SrCaSTe (R3m), under uniaxial strain of -2% in the [0001] direction by GGA-PBE -> average transverse strain 0.590 %
t-ZrO₂, under uniaxial strain of -2.25% in the [110] direction by GGA-PBEsol -> average transverse strain 0.525 %
intermetallic Ru₂Co₂PtAl₅ (P4mm), under uniaxial strain of +1.2% in the [001] direction by GGA-PBE -> average transverse strain -0.362 %
palladium boride Pd₅B (I4/mmm), under uniaxial strain of +2.4% in the [110] direction by GGA-PBE -> average transverse strain -0.724 %
wurtzite ZnS (P6₃mc), under uniaxial strain of -2.4% in the [112̄0] direction by GGA-PBEsol -> average transverse strain 0.702 %
indium gallium nitride InGaN₂ (P3m1), under uniaxial strain of +2.4% in the [11̄00] direction by GGA-PBE -> average transverse strain -0.610 %
strontium gallium tantalum oxide Sr₂GaTaO₆ (I4/m), under uniaxial strain of -3% in the [001] direction by GGA-PBEsol -> average transverse strain 1.061 %
Cu7In3 (C2), +2% uniaxial strain along [010] by GGA-PBE (remark: doubtful) -> average transverse strain -0.719 %
ScBP2 (P-3m1), -1.5% uniaxial strain along [0001] by PBE+D3(BJ) -> average transverse strain 0.312 %
cadmium zinc tin oxide CdZnSn₂O₆ (R3), under uniaxial strain of +1.5% in the [0001] direction by GGA-PBEsol -> average transverse strain -0.324 %
Ge2InSbTe5 (P3m1), +1.5% uniaxial strain along [1-100] by rVV10 -> average transverse strain -0.516 %
beta-Sn₃N₄, under uniaxial strain of -3% in the [0001] direction by GGA-PBE -> average transverse strain 0.787 %
calcium cobalt oxide CaCo₄O₈ (R3̄m), under uniaxial strain of +1% in the [0001] direction by GGA-PBEsol -> average transverse strain -0.108 %
intermetallic RhCo₂ (P6̄m2), under uniaxial strain of +2% in the [0001] direction by GGA-PBE -> average transverse strain -0.405 %
barium zirconium hafnium oxide Ba₃ZrHf₂O₉ (P4/mmm), under uniaxial strain of +1.5% in the [001] direction by DFT-LDA -> average transverse strain -0.281 %
magnesium cadmium sulfide MgCd₃S₄ (R3m), under uniaxial strain of +1.6% in the [0001] direction by GGA-PBEsol -> average transverse strain -0.488 %
trigonal Te, under uniaxial strain of -1.6% in the [11̄00] direction by GGA-PBEsol -> average transverse strain 0.447 %
V₂Sn₂S₇Se (P3m1), under uniaxial strain of +1% in the [112̄0] direction by PBE+D3(BJ) -> average transverse strain -0.360 %
B₂NP (P3m1), under uniaxial strain of +2% in the [0001] direction by GGA-PBEsol -> average transverse strain -0.229 %
calcite-type SrCO₃ (R3̄c), under uniaxial strain of -1.5% in the [11̄00] direction by r²SCAN -> average transverse strain 0.640 %
Li2CdZnF6 (R3), +2.4% uniaxial strain along [11-20] by GGA-PBEsol -> average transverse strain -0.739 %
Zn₂SeTe (R3m), under uniaxial strain of -2% in the [0001] direction by GGA-PBEsol -> average transverse strain 0.514 %
HfTa4NbC6 (P3m1), +2.4% uniaxial strain along [11-20] by GGA-PBEsol -> average transverse strain -0.569 %
tantalum tungsten molybdenum phosphide TaWMoP₃ (P3m1), under uniaxial strain of +3% in the [0001] direction by DFT-LDA -> average transverse strain -1.062 %
HgMgS2 (P3m1), +1% uniaxial strain along [0001] by GGA-PBE -> average transverse strain -0.293 %
O3-NaCoO₂ (R3̄m), under uniaxial strain of -4.5% in the [0001] direction by GGA-PBEsol -> average transverse strain 0.918 %
Sn₃GeTe₄ (R3m), under uniaxial strain of -3.6% in the [112̄0] direction by GGA-PBEsol -> average transverse strain 1.260 %
RuNiAl2 (P4/mmm), +1.2% uniaxial strain along [001] by DFT-LDA -> average transverse strain -0.349 %
RhPd (P4/mmm), -1.2% uniaxial strain along [110] by GGA-PBEsol -> average transverse strain 0.448 %
Fe₃TeO₆ (R3), under uniaxial strain of +1.5% in the [0001] direction by GGA-PBE -> average transverse strain -0.591 %
molybdenum vanadium sulfide MoVS₄ (P3̄m1), under uniaxial strain of +0.5% in the [11̄00] direction by PBE+D3(BJ) -> average transverse strain -0.095 %
intermetallic CoPd (P3m1), under uniaxial strain of +0.75% in the [11̄00] direction by GGA-PBEsol -> average transverse strain -0.219 %